Simulation summary

ScLa₃As₄ in C2/m | r2SCAN+rVV10 | enthalpy of formation -1.72 eV/atom
Sc₇N in R3̄m | r2SCAN | ρ 3.14 g/cc | E_hull (compound itself excluded from the hull) 68 meV/atom | cohesive energy per atom 4.60 eV/atom | N(EF) 0.85 per eV per atom
Sn₄Pb₂Ca₃ in Cmmm | r2SCAN+rVV10 | volume per atom 27.5 Å³ per atom
LiBeTiF7 in R3 | r2SCAN+U | total magnetic moment per atom 0.00 μ_B/atom
Mo₃GaO₆ in P1̄ | r2SCAN | volume per atom 12.1 Å³ per atom
AlBeScC₂ in P3m1 | HSE06 | theoretical E_gap 1.02 eV
Y2NiSiO6 in P21 | r2SCAN+U | volume per atom 12.2 Å³ per atom
Sr2RuIO6 in P21/c | r2SCAN | max. atomic moment 1.49 μB | magnetization 0.00 T | E(lowest non-FM order) − E(FM) -11 meV per magnetic atom
RuCrBa₂O₆ in P3̄m1 | r2SCAN | ρ 6.68 g/cc | E_hull (compound itself excluded from the hull) -25 meV/atom | cohesive energy per atom 5.49 eV/atom
SnInNb₂ in Pm | r2SCAN | enthalpy of formation -0.12 eV/atom
Bi₂AlNd in Pm | r2SCAN+rVV10 | ρ 8.19 g/cc | E_hull (compound itself excluded from the hull) 43 meV/atom | N(EF) 0.22 per eV per atom
WYB₄ in Cmmm | r2SCAN | ρ 8.24 g/cc | E_hull (compound itself excluded from the hull) 7 meV/atom | cohesive energy per atom 6.77 eV/atom | N(EF) 0.05 per eV per atom
In₃YO₆ in P2₁/c | r2SCAN | volume per atom 13.0 Å³ per atom
SrRu2Si in P21/m | r2SCAN | ρ 6.59 g/cc | cohesive energy per atom 5.16 eV/atom | N(EF) 0.543 per eV per atom
MoBiO₃ in R3c | HSE06 | theoretical minimum direct band gap 1.51 eV
PdHf₅Ca in Cmcm | r2SCAN | total magnetic moment per atom 0.00 μ_B/atom
Rh₂SrGe₄ in P4/mmm | r2SCAN | ρ 6.75 g/cc | E_hull (compound itself excluded from the hull) 232 meV/atom | cohesive energy per atom 4.40 eV/atom | N(EF) 0.36 per eV per atom
MgGeAs2 in I-42d | r2SCAN+rVV10 | volume per atom 24.4 Å³ per atom
PtCuSe₂ in P2/m | r2SCAN+rVV10 | ρ 9.17 g/cc | E_hull (compound itself excluded from the hull) 40 meV/atom | cohesive energy per atom 4.21 eV/atom | N(EF) 0.21 per eV per atom
SnPd₂S₁₂ in P1̄ | r2SCAN+rVV10 | enthalpy of formation -0.20 eV/atom
WSc₂ in I4/mcm | r2SCAN | total magnetic moment per atom 0.00 μ_B/atom
Fe₃CrAs₃ in P6₃/mmc | r2SCAN+rVV10 | theoretical E_gap 0.00 eV
Ag₂CaS₂ (100) surface in I4₁/amd | r2SCAN (remark: may be polar) | surface energy σ 0.55 J m⁻²
TiGeRuO₆ in Pc | r2SCAN | volume per atom 10.0 Å³ per atom